First-principles data

crystal, space group, method, formation energy [eV per atom]
monoclinic Mn₁₁HgO₁₆, C2, PBE+U, -1.94